First-principles data

DFT (PBEsol) gives the (010) surface of TiSi in Cmmm (10.2 Å film) (remark: doubtful: it includes the strain energy of another functional's geometry) an E_surf of 1.38 J m⁻². DFT (PBE) predicts that a (0 1 0)-oriented InAl₅ surface in C2/m, No. 12 (4.5 Å film) has an E_surf of 0.90 J m⁻². EAM (force field) gives a (0 1 0)-oriented Fe₃CoPdNi surface in Cm, No. 8 (7.2 Å film) an E_surf of 1.73 J m⁻². EAM (force field) predicts that a (1 1 0)-oriented CoAu surface in P4/mmm, No. 123 (3.9 Å film) has an E_surf of 1.44 J m⁻². DFT (PBE) predicts that the (110) surface of Li2RhGa in F-43m (8.4 Å film) (remark: doubtful: it includes the strain energy of another functional's geometry) has an E_surf of 1.06 J m⁻². PET-OMat-S (machine-learned potential) gives a (1 0 0)-oriented TiVO₄ surface in Cmmm, No. 65 (12.9 Å film) an E_surf of 0.29 J m⁻². DFT (PBE) gives a (0001)-oriented EuCd₂As₂ surface in P3̄m1, No. 164 (7.3 Å film) an E_surf of 0.41 J m⁻². PET-OMat-S (machine-learned potential) predicts that a (112̄0)-oriented Ni₂SSe surface in P6̄m2, No. 187 (7.0 Å film) has an E_surf of 0.25 J m⁻². DFT (r2SCAN) predicts that a (1 0 0)-oriented RbHg₂ surface in Imma, No. 74 (8.0 Å film) (remark: doubtful: it includes the strain energy of another functional's geometry) has an E_surf of 0.26 J m⁻². PBE+D4 predicts that a (112̄0)-oriented BAlAsBi surface in R3m, No. 160 (3.9 Å film) (remark: doubtful: it includes the strain energy of another functional's geometry) has an E_surf of 0.77 J m⁻². DFT (r2SCAN) gives a (112̄0)-oriented Ga₁₃C₂ surface in R3̄m, No. 166 (7.6 Å film) (remark: doubtful: it includes the strain energy of another functional's geometry) an E_surf of 1.12 J m⁻². MACE-MPA-0 (machine-learned potential) gives the (0 1 0) facet of yttrium orthotantalate (YTaO₄) in P2/c, No. 13 (16.1 Å film) an E_surf of 0.60 J m⁻². DFT (r2SCAN) gives a (1 0 0)-oriented RuNiSnSi surface in Pmn2₁, No. 31 (3.7 Å film) an E_surf of 1.36 J m⁻². PW91 gives the (101) surface of MnSi2 in I4/mcm (9.0 Å film) (remark: doubtful: it includes the strain energy of another functional's geometry) an E_surf of 1.63 J m⁻². r2SCAN+D3(BJ) predicts that a (0 1 0)-oriented GeSn₂N₄ surface in P2₁/m, No. 11 (8.3 Å film) (remark: doubtful: it includes the strain energy of another functional's geometry) has an E_surf of 1.95 J m⁻². DFT (PBEsol) predicts that a (0 0 1)-oriented FeSi-type manganese silicide surface (6.8 Å film) (remark: doubtful: it includes the strain energy of another functional's geometry) has an E_surf of 2.44 J m⁻².